Simulation summary

According to DFT-r2SCAN, a Zn atom (bonded to 4 O; 3.82 Å from the defect) at an O vacancy (charge +2; the missing O was bonded to 2 In and 1 Ga; nearest metals In at 2.6 Å, In at 2.6 Å, Zn at 2.8 Å, In at 2.9 Å and Ga at 3.1 Å) in amorphous InGaZnO4 (cooled at 270 K/ps) (remark: such values missed their lab check; a learned potential made the glass) has a ⁶⁷Zn quadrupolar coupling constant C_Q of 42.9 MHz and a quadrupolar asymmetry parameter η$_{Q}$ of 0.42.